First-principles data

AlN, H_i-Sc_Al associate, M_tot = 0 μ_B at q = +1, M_tot = 1 μ_B at q = 0, metastable state at q = +1
functional: HSE06
remark: one charge is never the lowest (negative U); such energies were too low in their lab check
vertical photoluminescence energy for electron capture at charge +1: 0.32 eV
vertical defect-to-conduction-band transition energy, initial charge 0: 5.31 eV
vertical emission energy for radiative hole capture at charge state 0: 0.29 eV
vertical excitation energy from the VBM to the defect level, initial charge state +1: 5.27 eV

low quartz (SiO2), H_i-P_Si associate, M_tot = 1 μ_B at q = +1, M_tot = 0 μ_B at q = 0, metastable state at q = 0
functional: HSE06
remark: it has rearranged away from the named sites; one charge is never the lowest (negative U); such energies were too low in their lab check
vertical photoluminescence energy for electron capture at charge +1: 3.04 eV
vertical defect-to-conduction-band transition energy, initial charge 0: 6.86 eV
vertical emission energy for radiative hole capture at charge state 0: 0.97 eV
vertical excitation energy from the VBM to the defect level, initial charge state +1: 4.78 eV

GaP, Hf_Ga, N↑ − N↓ equivalent to 0 μB at q = +1 and 1 μB at q = 0
functional: HISS
remark: such values missed their lab check
vertical photoluminescence energy for electron capture at charge +1: 0.70 eV
vertical defect-to-conduction-band transition energy, initial charge 0: 0.91 eV
vertical emission energy for radiative hole capture at charge state 0: 1.64 eV
vertical excitation energy from the VBM to the defect level, initial charge state +1: 1.84 eV

C (space group Fd-3m), As on C's site next to interstitial H, net spin 1 μB at charge +1 and 0 μB at charge 0, in a metastable form at charge +1
functional: HISS
remark: the pair isn't bound at some charges; such values missed their lab check
vertical photoluminescence energy for electron capture at charge +1: 3.02 eV
vertical defect-to-conduction-band transition energy, initial charge 0: 4.08 eV
vertical emission energy for radiative hole capture at charge state 0: 1.94 eV
vertical excitation energy from the VBM to the defect level, initial charge state +1: 3.00 eV

Si, Zn_Si-As_Si associate, N↑ − N↓ equivalent to 1 μB at q = 0 and 0 μB at q = -1
functional: HSE06
remark: such energies were too low in their lab check
vertical photoluminescence energy for electron capture at charge 0: 0.67 eV
vertical defect-to-conduction-band transition energy, initial charge -1: 0.92 eV
vertical emission energy for radiative hole capture at charge state -1: 0.22 eV
vertical excitation energy from the VBM to the defect level, initial charge state 0: 0.47 eV

monoclinic HfO2 (space group P2_1/c), N_O-N_O associate, at O sites with 3 Hf neighbors (average 2.08 Å) and 3 Hf neighbors (average 2.08 Å), spin moment 2 μB in the +2 charge state and 1 μB in the +1 charge state
functional: r2SCAN
remark: the spin is unsure; the host also self-traps holes; such energies were too low in their lab check
vertical emission energy for radiative hole capture at charge state +1: 0.62 eV
vertical excitation energy from the VBM to the defect level, initial charge state +2: 2.94 eV

hexagonal La2O3 (space group P-3m1), C_O, M_tot = 1 μ_B at q = +1, M_tot = 2 μ_B at q = 0, metastable state at q = +1
functional: HISS
remark: one charge is never the lowest (negative U); a lower electronic state was found; such values missed their lab check
vertical photoluminescence energy for electron capture at charge +1: 2.76 eV
vertical defect-to-conduction-band transition energy, initial charge 0: 4.41 eV

β-Si3N4 (space group P63/m), C on Si's site next to a vacancy of N, on the N site with 3 Si neighbours at a mean 1.74 Å, net spin 1 μB at charge 0 and 0 μB at charge -1, in a metastable form at charge 0
functional: HISS
remark: such values missed their lab check
vertical photoluminescence energy for electron capture at charge 0: 1.36 eV
vertical defect-to-conduction-band transition energy, initial charge -1: 3.65 eV
vertical emission energy for radiative hole capture at charge state -1: 2.97 eV
vertical excitation energy from the VBM to the defect level, initial charge state 0: 5.27 eV

α-Al2O3 (space group R-3c), Mg on Al's site next to a vacancy of O, net spin 1 μB at charge 0 and 0 μB at charge -1
functional: HSE06
remark: such energies were too low in their lab check
vertical photoluminescence energy for electron capture at charge 0: 1.88 eV
vertical defect-to-conduction-band transition energy, initial charge -1: 5.10 eV
vertical emission energy for radiative hole capture at charge state -1: 3.01 eV
vertical excitation energy from the VBM to the defect level, initial charge state 0: 6.24 eV

wurtzite GaN (space group P63mc), Li on Ga's site next to Sc on Ga's site, net spin 2 μB at charge 0 and 1 μB at charge -1
functional: r2SCAN
remark: the spin is unsure; such energies were too low in their lab check
vertical photoluminescence energy for electron capture at charge 0: 1.80 eV
vertical excitation energy from the VBM to the defect level, initial charge state 0: 0.56 eV

beta-Ga2O3 (space group C2/m), Ca on Ga's site next to a vacancy of O, on the Ga site with 4 O neighbours at a mean 1.84 Å and the O site with 3 Ga neighbours at a mean 1.91 Å, net spin 2 μB at charge +3 and 1 μB at charge +2
functional: r2SCAN
remark: one charge would lose its carrier to a band; such energies were too low in their lab check
vertical photoluminescence energy for electron capture at charge +3: 2.61 eV

Si2N2O (space group Cmc2_1), Sb_Si, N↑ − N↓ equivalent to 1 μB at q = 0 and 0 μB at q = -1
functional: HISS
remark: such values missed their lab check
vertical photoluminescence energy for electron capture at charge 0: 2.09 eV
vertical defect-to-conduction-band transition energy, initial charge -1: 4.92 eV
vertical emission energy for radiative hole capture at charge state -1: 2.51 eV
vertical excitation energy from the VBM to the defect level, initial charge state 0: 5.33 eV

ZrHfO4 (space group Pc), C_O, O position, neighbour shell 2 Hf + 2 Zr averaging 2.19 Å, spin moment 0 μB at q = +2, 1 μB at q = +1, metastable at q = +2
functional: r2SCAN
remark: one charge is never the lowest (negative U); the host also self-traps holes; such energies were too low in their lab check
vertical emission energy for radiative hole capture at charge state +1: 0.73 eV
vertical excitation energy from the VBM to the defect level, initial charge state +2: 3.25 eV

rutile GeO2 (space group P42/mnm), Ru on Ge's site, net spin 3 μB at charge +1 and 2 μB at charge 0
functional: HISS
remark: such values missed their lab check
vertical photoluminescence energy for electron capture at charge +1: 3.01 eV
vertical defect-to-conduction-band transition energy, initial charge 0: 4.58 eV
vertical emission energy for radiative hole capture at charge state 0: 0.46 eV
vertical excitation energy from the VBM to the defect level, initial charge state +1: 2.03 eV

rutile TiO2 (space group P42/mnm), Os on Ti's site, net spin 2 μB at charge 0 and 1 μB at charge -1
functional: r2SCAN
remark: depends on the cell's size; the host also self-traps holes; such energies were too low in their lab check
vertical emission energy for radiative hole capture at charge state -1: 1.49 eV

4H-SiC (space group P6_3mc), Fe_Si, h configuration on the Si sublattice, M(q = -1) = 5 μ_B, M(q = -2) = 4 μ_B
functional: HISS
remark: such values missed their lab check
vertical photoluminescence energy for electron capture at charge -1: 0.42 eV
vertical defect-to-conduction-band transition energy, initial charge -2: 1.04 eV
vertical emission energy for radiative hole capture at charge state -2: 2.64 eV
vertical excitation energy from the VBM to the defect level, initial charge state -1: 3.26 eV

cubic BAs (space group F-43m), Bi_B, N↑ − N↓ equivalent to 1 μB at q = +1 and 0 μB at q = 0
functional: r2SCAN
remark: such energies were too low in their lab check
vertical photoluminescence energy for electron capture at charge +1: 0.56 eV
vertical defect-to-conduction-band transition energy, initial charge 0: 0.73 eV
vertical emission energy for radiative hole capture at charge state 0: 0.64 eV
vertical excitation energy from the VBM to the defect level, initial charge state +1: 0.82 eV

monoclinic ZrO2, Cu_Zr, N↑ − N↓ equivalent to 0 μB at q = -1 and 1 μB at q = -2
functional: HISS
remark: the spin is unsure; the host also self-traps holes; such values missed their lab check
vertical emission energy for radiative hole capture at charge state -2: 0.41 eV
vertical excitation energy from the VBM to the defect level, initial charge state -1: 2.99 eV

molybdenite (MoS2) (space group P6_3/mmc), H_i, N↑ − N↓ equivalent to 0 μB at q = +1 and 1 μB at q = 0
functional: HSE06
remark: such energies were too low in their lab check
vertical photoluminescence energy for electron capture at charge +1: 0.10 eV
vertical defect-to-conduction-band transition energy, initial charge 0: 1.15 eV
vertical emission energy for radiative hole capture at charge state 0: 0.18 eV
vertical excitation energy from the VBM to the defect level, initial charge state +1: 1.24 eV

cubic Y2O3, Sn_Y, Y sublattice position coordinated by 6 O atoms, mean separation 2.28 Å, total spin magnetization 1 μB (charge state -2), 0 μB (charge state -3)
functional: r2SCAN
remark: one charge is never the lowest (negative U); the host also self-traps holes; such energies were too low in their lab check
vertical emission energy for radiative hole capture at charge state -3: 3.72 eV

zircon (ZrSiO4), H_i, M_tot = 1 μ_B at q = 0, M_tot = 0 μ_B at q = -1, metastable state at q = 0
functional: DD-r2SCAN
remark: one charge is never the lowest (negative U); such values missed their lab check
vertical photoluminescence energy for electron capture at charge 0: 0.88 eV
vertical defect-to-conduction-band transition energy, initial charge -1: 5.66 eV
vertical emission energy for radiative hole capture at charge state -1: 2.02 eV
vertical excitation energy from the VBM to the defect level, initial charge state 0: 6.80 eV